DFT results

| Compound | System | Theory | Ni-N bond length in the transition state (breaking bond) [angstrom] | Imaginary frequency of the transition state (magnitude, rigid slab) [cm^-1] | Q_ads^TS (Bader, net) [e] | Zero-point energy correction to the forward activation energy [eV] |
|---|---|---|---|---|---|---|
| reaction NiCp(NO)* → Ni(Cp)* + NO* on Si-terminated NiSi2(111) precovered with 2.6 N(CH3)2 per nm² | 1.15 nm² cell | rev-vdW-DF2 | 2.35 | 77 | -1.69 | -0.02 |